Simulation summary

Formula  Space group  Case  Method  Surface energy γ [J/m2]
cesium nickel chloride (Cs2NiCl5)  I4mm  (100)-oriented surface, 14.4 Å film  DFT (r2SCAN)  0.1